Computed values

| Compound | Space group | Case | Theory | Remark | Total magnetic moment per cell [μB] | Maximum spin magnetic moment on a single atom [μB] |
|---|---|---|---|---|---|---|
| Ag₂ZnSiO₄ | Pc, #7 | Au_{Zn} defect, 1 out of 4 | MS0 | - | 1 | 0.283 |
| MnNb₂S₄Se₂ | P3m1, #156 | Zr_{Nb} defect (site 2 of 2), 1 out of 8 | HSE12 | not the ground state | 12.05 | 3.950 |